Task: estimate the r²SCAN result for Pa2AsN2 (#164).
Answer: ε_1 at 633 nm 20 and ε″(633 nm) 8.8

Task: estimate the r²SCAN result for CsCu4S3 (#123).
Answer: formation energy -0.5 eV/atom

Task: estimate the r²SCAN shifted to the HSE06 gap result for YCu2ScO2Se2 (#99).
Answer: refractive index for 589 nm light polarised normal to the c axis 3.04 and real part of the refractive index for E ∥ c at 589 nm 2.88

Task: estimate the r²SCAN result for Sc2Te (I4/mmm).
Answer: formation energy -0.9 eV/atom